{"compound": "monoclinic MnPt2Co3", "space_group": "C2/m", "method": "HSE06", "remark": "doubtful: the cell isn't fully relaxed", "density of states within about 0.2 eV of the Fermi level [states/eV per atom]": 0.338, "spin polarisation near the Fermi level [%]": -43.14, "largest spin moment on one atom [μB]": 4.182}
{"compound": "CuPtO3", "space_group": "R-3", "method": "TPSS", "density of states within about 0.2 eV of the Fermi level [states/eV per atom]": 0.803}
{"compound": "Fe3Co2PtNi2", "space_group": "Fmmm", "method": "r2SCAN", "remark": "doubtful: it relaxed to a cell whose proportions differ from the given one's by over 8%", "density of states within about 0.2 eV of the Fermi level [states/eV per atom]": 0.559, "spin polarisation near the Fermi level [%]": -54.69, "shear modulus (Hill average) [GPa]": 81.60, "Young's modulus (Hill average) [GPa]": 215.4, "largest spin moment on one atom [μB]": 3.133, "Poisson's ratio (Hill average)": 0.320}
{"compound": "tetragonal Hf5Cd3", "space_group": "P4/mmm", "method": "rSCAN", "density of states within about 0.2 eV of the Fermi level [states/eV per atom]": 0.612}
{"compound": "monoclinic Hf2TaS4Se2", "space_group": "Cm", "system": "on the lattice of Hf2VS4Se2", "method": "r2SCAN+D3(BJ)", "density of states within about 0.2 eV of the Fermi level [states/eV per atom]": 0.289}
{"compound": "trigonal SrCd5Bi4", "space_group": "P-3m1", "system": "+0.5% uniaxial strain along [11-20]", "method": "r2SCAN", "density of states within about 0.2 eV of the Fermi level [states/eV per atom]": 0.231, "energy relative to the unstrained cell [meV/atom]": 0.047, "uniaxial stress, positive in tension [GPa]": 0.159}
{"compound": "rhombohedral Ti2BiAs", "space_group": "R-3m", "system": "on the lattice of Zr2BiAs", "method": "LDA", "density of states within about 0.2 eV of the Fermi level [states/eV per atom]": 0.776, "mean Fermi velocity [10⁵ m/s]": 2.301}
{"compound": "β-MnB", "system": "+1.5% uniaxial strain along [010]", "method": "LDA", "density of states within about 0.2 eV of the Fermi level [states/eV per atom]": 0.758, "spin polarisation near the Fermi level [%]": 27.66, "largest spin moment on one atom [μB]": 1.592}